{"formula": "L10 CoPt", "case": "substitutional Mo impurity at the Pt site, 1-in-16 replacement", "xc": "SOGGA11", "remark": "doubtful", "substitution energy [eV]": 0.42}
{"formula": "Mg2ScPd2 intermetallic", "sg": "#164", "case": "substitutional Ag impurity at the Mg site, 1-in-12 replacement", "xc": "LDA", "remark": "doubtful: it includes the strain energy of another functional's geometry", "substitution energy [eV]": 0.53}
{"formula": "Li2O", "sg": "Fm-3m", "case": "Ni substituting for Li, 1 in 32", "xc": "HSE06", "remark": "doubtful: it includes the strain energy of another functional's geometry", "substitution energy [eV]": 3.37}
{"formula": "calcium aluminum phosphide Ca3Al2P4", "sg": "#15", "case": "substitutional Zn impurity at the Al site, 1-in-8 replacement", "xc": "r²SCAN+rVV10", "remark": "doubtful: it includes the strain energy of another functional's geometry", "substitution energy [eV]": 1.55}
{"formula": "A-type yttrium oxide", "sg": "#164", "case": "substitutional Nb impurity at the Y site, 1-in-18 replacement", "xc": "r²SCAN", "substitution energy [eV]": 4.67}
{"formula": "CdHg3STe3", "sg": "#38", "case": "substitutional Sb impurity at the S site, 1-in-4 replacement", "xc": "LDA", "remark": "doubtful: it includes the strain energy of another functional's geometry", "substitution energy [eV]": 0.99}
{"formula": "Sr2Zn4AlSn3 intermetallic", "sg": "#115", "case": "substitutional Na impurity at the Sr site, 1-in-8 replacement", "xc": "PBEsol", "substitution energy [eV]": 1.57}
{"formula": "lithium niobite", "sg": "#194", "case": "substitutional Pt impurity at the Nb site, 1-in-8 replacement", "xc": "optB88-vdW", "remark": "doubtful: it includes the strain energy of another functional's geometry", "substitution energy [eV]": 6.49}
{"formula": "ordered PtSe1.4Te0.6", "sg": "#1", "case": "substitutional Br impurity at the Te site (site 3 of 3), 1-in-6 replacement", "xc": "rev-vdW-DF2", "remark": "doubtful: it includes the strain energy of another functional's geometry", "substitution energy [eV]": 0.23}
{"formula": "Ba5V5O14", "sg": "P-3m1", "case": "S substituting for V (site 2 of 3), 1 in 5", "xc": "LDA", "remark": "doubtful: it includes the strain energy of another functional's geometry", "substitution energy [eV]": 6.35}
{"formula": "K2H6PbO6", "sg": "R-3", "case": "P substituting for O, 1 in 24", "xc": "r²SCAN", "substitution energy [eV]": 5.05}
{"formula": "BaLa3In2 intermetallic", "sg": "#26", "case": "substitutional Sn impurity at the In site (10-fold site), 1-in-8 replacement", "xc": "PET-OMat-S (machine-learned potential)", "substitution energy [eV]": -0.70}
{"formula": "Zr2Ag3 intermetallic", "sg": "#139", "case": "substitutional Sc impurity at the Zr site, 1-in-10 replacement", "xc": "r²SCAN+D3(BJ)", "substitution energy [eV]": -0.25}
{"formula": "MgNiSi", "sg": "P4/nmm", "case": "Al substituting for Ni, 1 in 8", "xc": "PBEsol", "remark": "doubtful", "substitution energy [eV]": 0.89}
{"formula": "ScCuOS", "sg": "R-3m", "case": "Cl substituting for O, 1 in 8", "xc": "LDA", "remark": "doubtful: it includes the strain energy of another functional's geometry", "substitution energy [eV]": 4.71}
{"formula": "Ge4Si3", "sg": "#8", "case": "substitutional In impurity at the Ge site (site 6 of 8), 1-in-24 replacement", "xc": "LDA", "remark": "doubtful: it includes the strain energy of another functional's geometry", "substitution energy [eV]": 0.70}